First-principles data

At the PBE0-D3(BJ)//ωB97X-D3(BJ) level, the removal of one hydrogen atom from an isolated FeH(CO)₃ molecule to leave Fe(CO)₃ (remark: not checked against measurements) shows a bond dissociation energy at 0 K of 2.51 eV.
According to CCSD(T)//ωB97X-D3(BJ), the removal of one fluorine atom from an isolated BF₂Cl molecule to leave BFCl (remark: not checked against measurements) has a bond dissociation energy at 0 K of 7.23 eV.
At the B2GP-PLYP-D3(BJ)//ωB97X-D3(BJ) level, the removal of one bromine atom from an isolated GeFBr₃ molecule to leave GeFBr₂ (remark: not checked against measurements) shows a bond dissociation energy at 0 K of 3.17 eV.
At the B2GP-PLYP-D3(BJ)//ωB97X-D3(BJ) level, the gas-phase dissociation NiO2 → NiO + O (remark: not checked against measurements; a ground state's spin is unsure; spin-contaminated) shows a bond dissociation energy at 0 K of 3.22 eV.
According to r2SCAN-D4//ωB97X-D3(BJ), the gas-phase dissociation MeOCH2CH2OMe → CH3OCH2CH2O + CH3 (parent molecule: 1,2-dimethoxyethane) (remark: not checked against measurements) has a bond dissociation energy at 0 K of 3.11 eV.
According to ωB97M-V//ωB97X-D3(BJ), the removal of one fluorine atom from an isolated TeOF molecule to leave TeO (remark: not checked against measurements) has a bond dissociation energy at 0 K of 3.69 eV.
According to CCSD(T)//ωB97X-D3(BJ), the removal of one iodine atom from an isolated CBrI molecule to leave CBr (remark: not checked against measurements) has a bond dissociation energy at 0 K of 1.99 eV.
At the PBE0-D3(BJ)//ωB97X-D3(BJ) level, the removal of one chlorine atom from an isolated WHCl₂ molecule to leave WHCl (remark: not checked against measurements) shows a bond dissociation energy at 0 K of 4.48 eV.